Simulation summary

| Crystal | Symmetry | Functional | Result |
|---|---|---|---|
| MnO7SbY2 | Imma, no. 74 | r2SCAN+U | Mn local moment 3.42 μ_B |
| CoHfIr | Imma, no. 74 | r²SCAN | Hf local moment -0.06 μ_B; Co local moment 1.72 μ_B; Ir local moment 0.22 μ_B |
| MnPtAl | P63/mmc | r²SCAN | Mn local moment 3.96 μ_B; Pt local moment 0.14 μ_B; Al local moment -0.07 μ_B |
| CrCsO4Sr | P2_1/m, no. 11 | r2SCAN+U | Cr local moment 0.76 μ_B |
| InNiPd4 | C2/m, no. 12 | r²SCAN | Ni local moment 0.97 μ_B |
| Cr3IrZr2 | Cmcm, no. 63 | r²SCAN | Zr local moment -0.21 μ_B |
| HfCoGe | Pnma | r²SCAN | Co local moment 1.01 μ_B |
| Mn2Ni5Si | Pbam, no. 55 | r²SCAN | Mn local moment 3.60 μ_B; Si local moment -0.06 μ_B |
| FePdPt2 | R3m, no. 160 | r²SCAN | Fe local moment 3.29 μ_B; Pd local moment 0.28 μ_B |
| MnGe2F6 | C2/c | r2SCAN+U | Mn local moment 4.28 μ_B |
| CoMn6Pt | P4/mmm, no. 123 | r²SCAN | Co local moment 1.14 μ_B |
| CoIn3Na3O8 | R-3m, no. 166 | r2SCAN+U | Co local moment 1.15 μ_B |
| Br8MnPb3 | C222, no. 21 | r2SCAN+U+rVV10 | Mn local moment 4.57 μ_B |
| Cl6MoRb | C2/c, no. 15 | r2SCAN+U+rVV10 | Mo local moment 0.79 μ_B |
| Co7W | Fm-3m, no. 225 | r²SCAN | W local moment -0.37 μ_B |
| Na4CuPoO6 | C2/c | r2SCAN+U | Cu local moment 0.66 μ_B |